Simulation summary

4H-CSi, Pd-for-Si substitution (PdSi), 4H polytype, charge -2, spin 1, on the hexagonal site of Si, about C3v symmetry, nucleus: Si with 4 C at 1.80 to 1.90 Å, 3.08 Å from the atom with the most spin, mean of 3 alike; DD-PBE0 on HSE06 geometries (remark: the ground state is unsure); N↑ − N↓ in the atom's Voronoi cell: 0.010 electrons
monoclinic HfO₂, Rh-for-Hf substitution (RhHf), charge -2, spin 1/2, about C1 symmetry, nucleus: Rh with 5 O at 2.02 to 2.20 Å, part of the defect and with the most spin; DD-PBE0 on HSE06 geometries; N↑ − N↓ in the atom's Voronoi cell: 0.812 electrons